{"compound": "TlPr(SeO₄)₂", "space_group": "R3̄, rhombohedral", "method": "r2SCAN shifted to the HSE06 gap", "real part of the refractive index at 589 nm with the electric field perpendicular to c": 1.81, "refractive index along the c axis at 589 nm": 1.83}
{"compound": "Mg2FeTa2O8", "space_group": "C2/c", "method": "r2SCAN+U shifted to the HSE06 gap", "refractive index n along [010] at λ = 589 nm": 2.04, "n (λ = 589 nm, E at 36° to a)": 2.05, "principal refractive index at 589 nm (axis inclined 37° to c)": 2.10}
{"compound": "ν-dysprosium borate", "space_group": "P1̄, triclinic", "method": "r2SCAN shifted to the HSE06 gap", "n (λ = 589 nm, E at 61° to a)": 1.76, "refractive index at 589 nm in a direction 33° from the b axis": 1.83, "n (λ = 589 nm, E at 31° to a)": 1.86}
{"compound": "HfNI", "space_group": "Pmmn", "method": "r2SCAN+rVV10 shifted to the HSE06 gap", "n (E ∥ a, λ = 589 nm)": 2.72, "refractive index n along [010] at λ = 589 nm": 2.44, "refractive index along the c axis at 589 nm": 2.37}
{"compound": "Ca7SBr12", "space_group": "R-3", "method": "r2SCAN+rVV10 shifted to the HSE06 gap", "real part of the refractive index at 589 nm with the electric field perpendicular to c": 1.81, "refractive index along the c axis at 589 nm": 1.82}
{"compound": "Ca₄P₂O", "space_group": "I4/mmm, tetragonal", "method": "r2SCAN shifted to the HSE06 gap", "real part of the refractive index at 589 nm with the electric field perpendicular to c": 2.88, "refractive index along the c axis at 589 nm": 2.68}
{"compound": "NiSnF₄", "space_group": "C2/c, monoclinic", "method": "r2SCAN+U shifted to the HSE06 gap", "refractive index n along [010] at λ = 589 nm": 1.69, "n (λ = 589 nm, E at 15° to a)": 1.71, "principal refractive index at 589 nm (axis inclined 35° to c)": 1.72}
{"compound": "HoAcO₃", "space_group": "Pnma, orthorhombic", "method": "r2SCAN shifted to the HSE06 gap", "n (E ∥ a, λ = 589 nm)": 2.02, "refractive index n along [010] at λ = 589 nm": 2.00, "refractive index along the c axis at 589 nm": 2.04}
{"compound": "Mg₂Al₂S₅", "space_group": "P3̄m1, trigonal", "method": "r2SCAN+rVV10 shifted to the HSE06 gap", "real part of the refractive index at 589 nm with the electric field perpendicular to c": 2.24, "refractive index along the c axis at 589 nm": 2.31}
{"compound": "Ba₂LaMoO₆", "space_group": "C2/m, monoclinic", "method": "r2SCAN+U shifted to the HSE06 gap", "n (λ = 589 nm, E at 27° to a)": 2.24, "refractive index at 589 nm in a direction 20° from the b axis": 2.26, "principal refractive index at 589 nm (axis inclined 54° to c)": 2.32}
{"compound": "Cs₂OsBr₂F₄", "space_group": "Fmmm, orthorhombic", "method": "r2SCAN+rVV10 shifted to the HSE06 gap", "n (E ∥ a, λ = 589 nm)": 2.00, "refractive index n along [010] at λ = 589 nm": 1.72, "refractive index along the c axis at 589 nm": 1.68}
{"compound": "C5H4Br13Cu5N", "space_group": "P-1", "method": "r2SCAN+rVV10 shifted to the HSE06 gap", "n (λ = 589 nm, E at 17° to a)": 1.95, "refractive index at 589 nm in a direction 23° from the b axis": 2.45, "refractive index at 589 nm nearly normal to the ab plane": 3.70}
{"compound": "C₁₁H₁₄Cl₃NO₃", "space_group": "P2₁, monoclinic", "method": "r2SCAN+rVV10 shifted to the HSE06 gap", "n (λ = 589 nm, E at 36° to a)": 1.57, "refractive index n along [010] at λ = 589 nm": 1.72, "principal refractive index at 589 nm (axis inclined 48° to c)": 1.74}
{"compound": "FeOSe", "space_group": "P2₁/c, monoclinic", "method": "r2SCAN shifted to the HSE06 gap", "principal refractive index at 589 nm (axis inclined 45° to c)": 3.49, "n (λ = 589 nm, E at 30° to a)": 3.95, "refractive index n along [010] at λ = 589 nm": 4.82}
{"compound": "Pb2TiGeO6", "space_group": "P4mm", "method": "r2SCAN shifted to the HSE06 gap", "real part of the refractive index at 589 nm with the electric field perpendicular to c": 2.41, "refractive index along the c axis at 589 nm": 2.36}
{"compound": "C₁₂H₇BrN₂O₂S", "space_group": "P1̄, triclinic", "method": "r2SCAN+rVV10 shifted to the HSE06 gap", "n (λ = 589 nm, E at 17° to a)": 1.77, "principal refractive index at 589 nm (axis inclined 22° to c)": 1.92, "refractive index at 589 nm in a direction 47° from the b axis": 2.07}